[HSE06] O-site C with added H close to the a-Al2O3/a-InGa3Zn2O8 interface, 1.8 Å deep in a-InGa3Zn2O8, measured from interface 1 (remark: one site in one model; one charge is only metastable; the glass itself may hold the carrier; includes a wider rearrangement of the stack; its depth differs with its charge; this method missed its lab check): transition level above valence band of amorphous InGa3Zn2O8 (+1/0) = 2.90 eV